Computed values

trigonal HgGa2Se2 (space group P-3m1) was studied in r2SCAN+rVV10, where its magnetic moment per atom equals 0.00 μ_B/atom.
tetragonal Zn2GeS4 (space group I-4) (temperature: 300, doping: 19) was studied in r2SCAN's bands with HSE06's correction to the gap (without spin-orbit coupling), where its calculated energy gap E_g of the underlying band structure (overlap taken as negative) equals 3.11 eV.
Within r²SCAN, rhombohedral Li2PdAg2 (space group R-3m) is found to have a magnetic moment per atom of 0.00 μ_B/atom.
cubic Sc3ZrN4 (space group Pm-3m) was studied in r²SCAN, where its ρ(300 K) for 8 nm × 8 nm wire from r2SCAN equals 25.7 uOhm cm.
Within r2SCAN, from the optical spectrum, rhombohedral Mg2Ni3Ge (space group R-3m) is found to have a free-carrier plasma frequency ω_p of 4.01 eV.
orthorhombic NbRhGe (space group Pnma) was studied in r²SCAN, where its crystallographic density D_x equals 9.66 g/cm^3, its decomposition energy (negative if stable) equals -114 meV/atom, its atomisation energy per atom equals 5.92 eV atom⁻¹ and its DOS(E_F) equals 0.20 per eV per atom.
Within r2SCAN+rVV10, cubic Hf2TaRe (space group Fm-3m) is found to have a magnetic moment per atom of 0.00 μ_B/atom.
Within GGA-PBEsol, Li3Sr2Cl7 (space group C2/m) is found to have a low-frequency dielectric constant of 17.8.
rhombohedral AgScSe2 (space group R-3m) was studied in HSE, where its calculated direct band gap equals 2.51 eV.
Within r²SCAN, hexagonal LaCuIn (space group P-62m) is found to have a ρ(300 K) of 74.5 uOhm cm.
Within r²SCAN, reedmergnerite (NaSi3BO8) is found to have a calculated energy gap of 6.00 eV.
Within r2SCAN+rVV10, RbICl2 (space group Pa-3) is found to have an electron effective mass of 4.78 m_0.
cubic Li2CaRh (space group Fm-3m) was studied in r²SCAN, where its ratio of the second-largest to the largest principal plasma energy equals 1, its ⟨ε_2^inter⟩ (λ = 800–2500 nm) equals 23.1, its mean absorption cross section per unit volume of a small sphere in water at wavelengths from 700 to 1350 nm equals 5.5 μm² per μm³ and its mean absorption cross section per unit volume of a small sphere in water at wavelengths from 400 to 700 nm equals 12.6 μm² per μm³.
Within HSE, orthorhombic Na2ZnS2 (space group Ibam) is found to have a calculated direct band gap of 3.49 eV, a crystallographic density D_x of 2.74 g/cm^3 and a decomposition energy (negative if stable) of 8 meV/atom.
Within r²SCAN, tetragonal LiBiS2 (space group I41/amd) is found to have a cell volume per atom of 21.6 A^3/atom.
Within PBEsol, for the best-conducting or the mean polarisation, cubic MgPd2Ga (space group Fm-3m) (wavelength: 633, thickness: 10) (remark: above a zero of ε1 at 2.60 eV that is too damped to count) is found to have a lowest plasmon energy (best-conducting or mean polarization) of 14.83 eV.